DFT results

Within GLLB-SC, Ga3AlPAs3 in Amm2 (+1.6% uniaxial strain along [010], other dimensions held) is found to have a hole mass (harmonic mean over directions) of 0.159 m_e.

Within SCAN, HfO₂ in Pca2₁ (+2% biaxial strain in the (001) plane) is found to have a hole mass (harmonic mean over directions) of 1.974 m_e, an energy relative to the unstrained cell of 11.50 meV/atom and a mean in-plane stress, positive in tension of 8.169 GPa.